Calculated properties

* CoCdO$_{2}$ [No. 47], at 4.5 GPa: vdW-DF-C09 average volume per atom 11 Å^3/atom
* SnSi$_{3}$ [No. 115], +1% biaxial strain in the (110) plane: DFT (PBE) (remark: doubtful: the gap is so narrow that the bands may be inverted) m$_{e}$* 0.26 m_0